Calculations on a substitutional Cu impurity at the Si site (Cu$_{Si}$) in 4H-silicon carbide (4H polytype, charge -1, spin 1, on the hexagonal site of Si, about C3v symmetry, nucleus: C with 4 Si at 1.88 to 1.89 Å, 4.8 Å from the atom with the most spin, mean of 3 alike) with HSE06 (remark: not fully relaxed) yield a smallest-magnitude principal value of the ¹³C hyperfine tensor of 1.67 MHz, an intermediate-magnitude principal value of the ¹³C hyperfine tensor of 1.77 MHz, a principal ¹³C hyperfine coupling constant of largest magnitude of 4.39 MHz and a core spin-polarisation contribution to the ¹³C Fermi contact term of -0.80 MHz.